Hf₀.₅Zr₀.₅O₂ in the monoclinic P21/c phase with cation-site fractions of 3.12% Al and 3.12% Y and a compensating O-site vacancy fraction of 1.56%, stress-free, one quasi-random Hf15Zr15AlYO63 cell; r2SCAN+rVV10; mean static permittivity (at fixed strain): 18.4; lowest principal static permittivity (at fixed strain): 15.6; middle principal static permittivity (at fixed strain): 19.3; highest principal static permittivity (at fixed strain): 20.2
t-ZrO₂:Zn (P42/nmc) with 3.12% Zn on the cation sublattice and 1.56% charge-compensating V_O on the O sublattice, clamped to the polar phase's (111) plane at 0% biaxial strain, in its own lowest orientation, one quasi-random Zr31ZnO63 cell; PBEsol (remark: the same calculation in r2SCAN+rVV10 missed its lab check); mean static permittivity (at fixed strain): 50.0; static permittivity normal to the film (at fixed strain, with its fourfold axis at about 55° to the film's normal): 48.6; lowest principal static permittivity (at fixed strain): 20.3; middle principal static permittivity (at fixed strain): 64.7; highest principal static permittivity (at fixed strain): 65.1
monoclinic (P21/c) ZrO2 with Se on 6.25% of the anion sites, stress-free, Zr32O60Se4 cell; HSE06; mean static permittivity (at fixed strain): 23.4; lowest principal static permittivity (at fixed strain): 19.0; middle principal static permittivity (at fixed strain): 25.3; highest principal static permittivity (at fixed strain): 25.7
polar Pca2₁ ZrO₂ containing Be on 3.12% of cation sites together with compensating O-site vacancies on 1.56% of O sites, (111) film at -2% biaxial strain, one quasi-random Zr31BeO63 cell; PBEsol (remark: not checked against measurements); mean static permittivity (at fixed strain): 24.9; static permittivity normal to the film (at fixed strain): 26.9; mean optical permittivity: 5.44; static permittivity along the long axis a (at fixed strain): 21.4; static permittivity along b (at fixed strain): 26.5; static permittivity along the polar axis c (at fixed strain): 26.9
monoclinic (P21/c) ZrO2 with Nd on 18.8% of the cation sites and compensating vacancies on 4.69% of the O sites, stress-free, one quasi-random Zr26Nd6O61 cell; r2SCAN; mean static permittivity (at fixed strain): 21.1; lowest principal static permittivity (at fixed strain): 18.5; middle principal static permittivity (at fixed strain): 21.5; highest principal static permittivity (at fixed strain): 23.4
P21/c phase of HfO₂, clamped to the polar phase's (011) plane at +3% biaxial strain, in its own lowest orientation; r2SCAN+rVV10 (remark: not checked against measurements); mean static permittivity (at fixed strain): 19.1; static permittivity normal to the film (at fixed strain, with its long axis at about 45° to the film's normal, its twofold axis in the film's plane and the normal within its obtuse angle): 19.8; mean optical permittivity: 4.76; lowest principal static permittivity (at fixed strain): 16.2; middle principal static permittivity (at fixed strain): 20.3; highest principal static permittivity (at fixed strain): 20.7
polar Pca2₁ Hf₀.₅Zr₀.₅O₂ containing Ga on 12.5% of cation sites together with compensating O-site vacancies on 3.12% of O sites, (111) film at 0% biaxial strain, one quasi-random Hf14Zr14Ga4O62 cell; r2SCAN+rVV10 (remark: not checked against measurements); mean static permittivity (at fixed strain): 23.8; static permittivity normal to the film (at fixed strain): 25.7; mean optical permittivity: 4.73; static permittivity along the long axis a (at fixed strain): 19.8; static permittivity along b (at fixed strain): 24.1; static permittivity along the polar axis c (at fixed strain): 27.6
lanthanum-doped ZrO₂, monoclinic P21/c polymorph, 12.5% cation-site substitution, 3.12% of O sites vacant as compensation, stress-free, one quasi-random Zr28La4O62 cell; PBEsol; mean static permittivity (at fixed strain): 21.8; lowest principal static permittivity (at fixed strain): 18.8; middle principal static permittivity (at fixed strain): 22.4; highest principal static permittivity (at fixed strain): 24.3
polar Pca2₁ HfO₂ containing Sc on 6.25% of cation sites together with compensating O-site vacancies on 1.56% of O sites, (111) film at +3% biaxial strain, one quasi-random Hf30Sc2O63 cell; r2SCAN (remark: not checked against measurements); mean static permittivity (at fixed strain): 29.7; static permittivity normal to the film (at fixed strain): 26.6; mean optical permittivity: 4.63; static permittivity along the long axis a (at fixed strain): 20.4; static permittivity along b (at fixed strain): 30.1; static permittivity along the polar axis c (at fixed strain): 38.6
silicon-doped ZrO₂, monoclinic P21/c polymorph, 6.25% cation-site doping, stress-free, one quasi-random Zr30Si2O64 cell; r2SCAN; mean static permittivity (at fixed strain): 19.1; lowest principal static permittivity (at fixed strain): 16.3; middle principal static permittivity (at fixed strain): 19.5; highest principal static permittivity (at fixed strain): 21.4
anatase TiO₂ supercell of 8 formula units with 1 Zn and 1 W substituting for Ti, lowest arrangement found, stress-free, space group P-42m, the ideal anatase cell's axes a ≤ b, single domain at 0 K and fixed strain; r2SCAN+rVV10 with PBEsol's Born charges and ε∞ (remark: this method missed its lab check); mean static permittivity: 40.5; static permittivity along a: 49.4; static permittivity along b: 49.4; static permittivity along c: 22.8
Nb,N-codoped monoclinic Hf₀.₅Zr₀.₅O₂ (P21/c) with Nb on 12.5% of cation sites and N on 6.25% of anion sites, stress-free, one quasi-random Hf14Zr14Nb4O60N4 cell; LDA; mean static permittivity (at fixed strain): 20.5; lowest principal static permittivity (at fixed strain): 16.3; middle principal static permittivity (at fixed strain): 22.1; highest principal static permittivity (at fixed strain): 23.0
Ce-doped o-HfO₂ (Pca2₁) at 12.5% of the cation sites, with the dopants layered in successive adjacent cation planes perpendicular to a, stress-free, Hf28Ce4O64 cell; PBEsol; mean static permittivity (at fixed strain): 25.0; static permittivity along the long axis a (at fixed strain): 21.9; static permittivity along b (at fixed strain): 27.0; static permittivity along the polar axis c (at fixed strain): 26.0
Hf₀.₅Zr₀.₅O₂ (Pca2₁), (011) film at +1% biaxial strain, one quasi-random Hf16Zr16O64 cell; PBEsol (remark: not checked against measurements); mean static permittivity (at fixed strain): 25.3; static permittivity normal to the film (at fixed strain): 26.4; mean optical permittivity: 5.33; static permittivity along the long axis a (at fixed strain): 22.1; static permittivity along b (at fixed strain): 27.7; static permittivity along the polar axis c (at fixed strain): 26.0
polar orthorhombic (Pca21) Hf₀.₅Zr₀.₅O₂ with La on 6.25% of the cation sites and Ta on 6.25% of the cation sites, (001) film at -2% biaxial strain, one quasi-random Hf14Zr14La2Ta2O64 cell; r2SCAN+rVV10 (remark: not checked against measurements); mean static permittivity (at fixed strain): 23.3; static permittivity normal to the film (at fixed strain): 25.2; mean optical permittivity: 4.95; static permittivity along the long axis a (at fixed strain): 20.1; static permittivity along b (at fixed strain): 24.5; static permittivity along the polar axis c (at fixed strain): 25.2
t-Hf₀.₅Zr₀.₅O₂:Ba (P42/nmc) with 3.12% Ba on the cation sublattice and 1.56% charge-compensating V_O on the O sublattice, clamped to the polar phase's (111) plane at +3% biaxial strain, in its own lowest orientation, one quasi-random Zr16Hf15BaO63 cell; LDA (remark: the same calculation in r2SCAN+rVV10 missed its lab check; the tetragonal cell is distorted, and is tetragonal only on average); mean static permittivity (at fixed strain): 28.0; static permittivity normal to the film (at fixed strain, with its fourfold axis at about 55° to the film's normal): 24.5; lowest principal static permittivity (at fixed strain): 23.4; middle principal static permittivity (at fixed strain): 28.5; highest principal static permittivity (at fixed strain): 31.9